{"compound": "Sc2ZrAs3", "space_group": "I4/mmm, no. 139", "method": "PET-OMat-S (machine-learned potential)", "remark": "without LO-TO splitting", "highest zone-center phonon [cm⁻¹]": 245}
{"compound": "ordered In0.2Al0.8P0.2Sb0.8", "space_group": "I-4, no. 82", "system": "pressurized to 0.5 GPa", "method": "M05", "calculated band gap [eV]": 2.5}
{"compound": "NaZnSeH", "space_group": "R-3m, no. 166", "method": "DFT-LDA", "formation energy [eV per atom]": -0.6}
{"compound": "TiMn2Ga5", "space_group": "I4/mmm, no. 139", "method": "r²SCAN", "density of states within about 0.2 eV of the Fermi level [states/eV per atom]": 0.333, "spin polarisation near the Fermi level [%]": -24.92, "largest spin moment on one atom [μB]": 3.209}
{"compound": "GaAl2Bi3", "space_group": "P3m1, no. 156", "system": "at the lattice parameters of GaAl2Sb3", "method": "r²SCAN", "bulk modulus [GPa]": 65}
{"compound": "Ag4Ga3", "space_group": "I4mm", "method": "r²SCAN", "volume [Å³ per atom]": 17}
{"compound": "Hf3Ni4", "space_group": "I4/mmm, no. 139", "method": "r²SCAN", "formation energy [eV per atom]": -0.3}
{"compound": "Ag3CrH6", "space_group": "C2/m, no. 12", "method": "HSEsol", "calculated band gap [eV]": 0.9}
{"compound": "La3AsS", "space_group": "P2_1/m, no. 11", "method": "HSE", "density of states within about 0.2 eV of the Fermi level [states/eV per atom]": 0.716}
{"compound": "In7N2P5", "space_group": "I-4m2, no. 119", "method": "HSE", "onset of strong absorption (10 per μm) [eV]": 2.021, "reflectance at 589 nm [%]": 28.71, "refractive index at 589 nm": 3.217, "refractive index at 193 nm": 1.856, "extinction coefficient at 193 nm": 2.519}
{"compound": "WSe2", "space_group": "P-6m2", "system": "at 1.5 GPa", "experiment": "WSe2 (2H, P63/mmc) at ambient pressure: smallest direct gap 1.71 eV (77 K, A exciton transition energy, exciton binding not added)", "method": "GFN1-xTB (tight binding)", "calculated smallest direct gap [eV]": 2.064}
{"compound": "Ag3CoCu6Al2", "space_group": "Cm, no. 8", "method": "GGA-PBEsol", "volume [Å³ per atom]": 13}
{"compound": "RuNi2Pt2Pd", "space_group": "P4/mmm, no. 123", "method": "HSE", "density of states within about 0.4 eV of the Fermi level [states/eV per atom]": 0.490, "spin polarisation near the Fermi level [%]": -12.56, "largest spin moment on one atom [μB]": 1.267}
{"compound": "Be2Cd3S4Te", "space_group": "R3m, no. 160", "method": "GGA-PBEsol", "calculated band gap [eV]": 0.9}
{"compound": "Pb2SnMgTe4", "space_group": "C2/m", "method": "SevenNet-l3i5 (machine-learned potential)", "bulk modulus [GPa]": 38}
{"compound": "LaIrSi", "space_group": "P213", "system": "at 1 GPa", "experiment": "LaIrSi (LaIrSi (ZrOS) type, P213) at ambient pressure: band gap 0 eV (a metal, no gap)", "method": "revTPSS", "calculated band gap [eV]": 0.0}
{"compound": "C8H26Al2N4", "space_group": "P-1, no. 2", "system": "pressurized to 3 GPa", "method": "rVV10", "remark": "doubtful", "hole mass (harmonic mean over directions) [m_e]": 3.115}
{"compound": "ZnInSiN3", "space_group": "Cc, no. 9", "system": "at the lattice parameters of ZnInGeN3", "method": "r²SCAN", "hole mass (harmonic mean over directions) [m_e]": 0.817}
{"compound": "ordered IrPdSb0.5As0.5", "space_group": "P4mm, no. 99", "method": "v2-sregTM", "calculated band gap [eV]": 0.0}
{"compound": "SnZn4SSe4", "space_group": "R3m, no. 160", "method": "MACE-MPA-0 (machine-learned potential)", "remark": "doubtful: it includes the strain energy of another functional's geometry", "formation energy [eV per atom]": -0.4}
{"compound": "WCo3Si5", "space_group": "I-4m2, no. 119", "method": "r²SCAN", "volume [Å³ per atom]": 13}
{"compound": "Ba2SrY3Ag3Sn3", "space_group": "Imm2, no. 44", "method": "BLYP", "remark": "doubtful: it includes the strain energy of another functional's geometry", "formation energy [eV per atom]": -0.5}
{"compound": "SrPtGa2Sn", "space_group": "I4mm, no. 107", "system": "pressurized to 10 GPa", "method": "r²SCAN", "volume [Å³ per atom]": 20}
{"compound": "Au2InBi2", "space_group": "P2_1/m, no. 11", "method": "PET-OMat-S (machine-learned potential)", "formation energy [eV per atom]": -0.1}